With vdW-DF, we obtain for the (010) surface plane of ordered MgS0.2Se0.8 in No. 71 (10.8 Å thick) a valence band maximum below the vacuum level of 5.19 eV. Calculations on the (100) surface plane of Cu2Ge3O8 in No. 12 (4.8 Å thick) with r2SCAN+D3(BJ) (remark: not the ground state) yield a valence band maximum below the vacuum level of 6.32 eV. Calculations on the (001) surface plane of Pb3SeTe2 in No. 71 (20.1 Å thick) with DFT (r2SCAN) yield a valence band maximum below the vacuum level of 4.74 eV. With PBEsol+D3, we obtain for a sheet of GaSF in Pnnm (2 layers) a valence band maximum below the vacuum level of 8.55 eV. With LAK, we obtain for the (110) surface plane of NbN in No. 109 (7.1 Å thick) a valence band maximum below the vacuum level of 2.81 eV. With DFT-PBEsol, we obtain for the (001) surface plane of alpha-BaCu2Se2 (5.3 Å thick) a valence band maximum below the vacuum level of 3.42 eV. With hybrid DFT (HSE06), we obtain for a sheet of ZrReS4 a valence band maximum below the vacuum level of 6.06 eV. With DFT-PBEsol, we obtain for the (10-10) surface plane of Sr2CdO3 in No. 164 (6.1 Å thick) (remark: doubtful: the cells may differ in a second way, such as a distortion that only some of them made, so their differences needn't come from the stated change) a valence band maximum below the vacuum level of 4.53 eV. With rVV10, we obtain for a nanosheet of Sb6SSe3Te5 in No. 8 (thickness of 2 layers) (remark: doubtful) a valence band maximum below the vacuum level of 5.08 eV. Calculations on a nanosheet of ordered In0.75Ga0.25Se in No. 6 (thickness of 2 layers) with HSE06@PBE (remark: doubtful) yield a valence band maximum below the vacuum level of 6.06 eV. With HSEsol, we obtain for the (11-20) surface plane of MgBe2P2 in No. 164 (7.3 Å thick) a valence band maximum below the vacuum level of 5.40 eV. Calculations on a (010) film of BeZnS2 (about 12 Å thick ({10-10} on the underlying hexagonal axes), with Te for the outermost S) with MS-PBEl yield a valence band maximum below the vacuum level of 4.31 eV.